First-principles data

At the r2SCAN level, a freestanding sheet of hexagonal NbSe2 (P63/mmc) (N = 4 layers) (remark: doubtful) shows an electron work function of 5.72 eV.
At the PBE level, a (010) slab of orthorhombic PdSi (5.2 Å slab) shows a density of states within about 0.2 eV of the Fermi energy of 0.393 states/eV per atom.
According to SevenNet-l3i5 (machine-learned potential), a molybdenum dopant on a niobium site (Mo_Nb) in cubic Co4NbTi (F-43m) (substitution level 1/4) has a substitution energy of 0.30 eV.
At the PBE level, tetragonal As3Cd2Hg2Rb (P-4m2) shows a density of states within about 0.4 eV of the Fermi energy of 0.346 states/eV per atom.
In the lab, Al0.5In0.5P (alloy, F-43m) shows a smallest direct gap of 2.61 eV (film, 6e+17 carriers per cm³, p-type cladding layer in laser structure, photoreflectance). According to HSE06, a (11-20) slab of CuPt-type AlInP2 (8.1 Å slab) has a theoretical direct band gap of 2.513 eV.
According to PBE, MnFe2Co2 (C2/m) has a ΔH_f of 0.02 eV atom⁻¹.
In experiments on bulk NTi (rock-salt (B1), Fm-3m), the band gap is 0 eV (a metal, no gap). According to r2SCAN, a (001) slab of rock salt NTi (8.5 Å slab) has a theoretical energy band gap of 0.00 eV.
At the rev-vdW-DF2 level, a freestanding sheet of trigonal Ni2PS6Sb (P31m) (N = 2 layers) (remark: doubtful) shows an electron work function of 5.46 eV.
According to HSE06@PBE, a (001) slab of tetragonal BaO2 (13.7 Å slab) has an E_vac − E_VBM of 5.68 eV.
According to PBEsol, a copper dopant on a nickel site (Cu_Ni) in alpha-NiS (with 8.33% copper) has a lattice parameter a of 3.421 angstrom, a lattice parameter c of 5.081 angstrom, a mean dopant–neighbour distance over the 8 closest atoms of 2.438 angstrom and a lattice volume change on a per-atom basis of 0.961 %.
Measurements on undoped AgCl (Fm-3m) find a band gap of 3.2 eV (298 K). At the PBE level, a manganese dopant on a silver site (Mn_Ag) in rock salt AgCl (substitution level 1/16) (remark: doubtful: the moment doesn't fit the electron count, so bands are partly filled on this k-mesh) shows a theoretical largest spacing between adjacent energy levels near the Fermi level of 0.878 eV and a theoretical gap between the highest occupied and lowest unoccupied levels of 0.000 eV.
According to HSE06, a freestanding sheet of Mo2SSeTe2 (remark: doubtful: it includes the strain energy of another functional's geometry) has an alloy formation energy referenced to the corresponding MoSTe and MoSeTe sheets of -2.741 meV atom⁻¹.
At the PBEsol level, monoclinic NbO8TaY2 (C2) shows a m_e* of 2.94 mₑ.
According to LDA, a freestanding sheet of rhombohedral Cl6CrTi (R3) (number of layers: 1) has an electron work function of 5.43 eV.
At the PBE0@PBE level, a (010) slab of orthorhombic F4MgSr (Cmc21) (22.1 Å slab) shows a theoretical direct band gap of 9.238 eV.
According to HSE06, monoclinic GeN8Si2Sn3 (Pm) has a theoretical largest spacing between adjacent energy levels near the Fermi level of 2.495 eV and a theoretical gap between the highest occupied and lowest unoccupied levels of 2.495 eV.